Ta$_3$Nb$_2$Au in #123, (1 0 1) face, 12.6-Å-thick slab; PET-OMAD-S (machine-learned potential); surface energy: 2.53 J/m²
MgHf$_4$N$_5$ in #87, (1 0 0) face, 10.6-Å-thick slab; r²SCAN; surface energy: 2.30 J/m²
Y5InTe4 in I4/m, (100) surface, 9.6 Å film; PBEsol; surface energy: 0.81 J/m²
AuBi in #225, (1 1 0) face, 10.3-Å-thick slab; SevenNet-l3i5 (machine-learned potential); surface energy: 0.54 J/m²
Pt$_2$Pd$_5$ in #12, (0 0 1) face, 12.2-Å-thick slab; HSE12s (remark: doubtful: it includes the strain energy of another functional's geometry); surface energy: 1.54 J/m²
HfCrP in P-62m, (10-10) surface, 22.7 Å film; r²SCAN (remark: doubtful: it includes the strain energy of another functional's geometry); surface energy: 2.10 J/m²
Ta$_2$VO$_6$ in #12, (0 1 0) face, 7.4-Å-thick slab; LDA (remark: doubtful: it includes the strain energy of another functional's geometry); surface energy: 1.13 J/m²
Fr$_2$Ni$_3$Te$_4$ in #69, (1 1 0) face, 11.4-Å-thick slab; r²SCAN; surface energy: 0.56 J/m²
MgZn2-type YbCd$_2$, (10-10) face, 5.1-Å-thick slab; r²SCAN; surface energy: 0.82 J/m²
NbW$_8$ in #139, (1 0 0) face, 4.8-Å-thick slab; PBEsol; surface energy: 4.50 J/m²
Y$_4$Al$_2$O in #139, (1 0 0) face, 6.8-Å-thick slab; PBEsol; surface energy: 1.18 J/m²
CdSiN$_2$ in #122, (1 1 0) face, 6.7-Å-thick slab; r²SCAN; surface energy: 1.98 J/m²
Ti$_4$Nb$_4$Rh in #139, (1 1 0) face, 13.6-Å-thick slab; PET-MAD-S 1.6 (machine-learned potential); surface energy: 2.25 J/m²
Sr$_2$Rh$_3$Sb$_4$ in #69, (1 1 0) face, 10.3-Å-thick slab; r²SCAN; surface energy: 0.88 J/m²
Sc$_5$PdGa$_4$ in #123, (1 1 0) face, 7.0-Å-thick slab; PET-OMAD-S (machine-learned potential); surface energy: 1.30 J/m²
Mn$_3$Sn in #194, (0001) face, 4.2-Å-thick slab; r²SCAN (remark: doubtful: it includes the strain energy of another functional's geometry); surface energy: 0.90 J/m²
In5AsSb4 in Imm2, (100) surface, 9.1 Å film; r²SCAN+rVV10 (remark: doubtful: it includes the strain energy of another functional's geometry); surface energy: 0.55 J/m²
BeCuGaSe$_3$ in #8, (0 1 0) face, 5.7-Å-thick slab; PBEsol; surface energy: 0.48 J/m²
Co$_2$ZnAl$_3$ in #123, (1 1 0) face, 4.0-Å-thick slab; HSE06 (remark: doubtful: it includes the strain energy of another functional's geometry); surface energy: 1.31 J/m²
Ca$_6$Pd$_5$Ag in #65, (0 1 0) face, 22.3-Å-thick slab; LDA (remark: doubtful: it includes the strain energy of another functional's geometry); surface energy: 1.02 J/m²
Hg$_4$ZnSe$_2$Te$_3$ in #160, (11-20) face, 8.9-Å-thick slab; r²SCAN+rVV10 (remark: doubtful: it includes the strain energy of another functional's geometry); surface energy: 0.20 J/m²
MgAuZn$_2$ in #119, (1 0 0) face, 10.1-Å-thick slab; HSEsol+SOC (remark: doubtful: it includes the strain energy of another functional's geometry); surface energy: 1.12 J/m²
RbCdInCl6 in P312, (11-20) surface, 13.3 Å film; HSE06; surface energy: 0.14 J/m²
Y4N3 in I4/mmm, (100) surface, 12.2 Å film; SOGGA (remark: doubtful: it includes the strain energy of another functional's geometry); surface energy: 1.11 J/m²